Computed values

single Mo adatom on W(110) with Zn in a quarter of its top layer
functional: r²SCAN+rVV10
remark: the added element's arrangement is assumed
adatom–W bond length (shortest) at the most stable site: 2.43 Å
adsorption height at the most stable site, measured from the clean surface's topmost atom: 1.57 Å
q_Bader at the most stable adsorption site: -0.10 e
magnitude of the adatom's Hirshfeld magnetic moment (spin only) at the lowest-energy site: 0.00 μ_B